{"compound": "Na₂LiRhH₆", "space_group": "Fm3̄m, No. 225", "method": "DFT-LDA", "formation energy from the elements [eV/atom]": -0.49}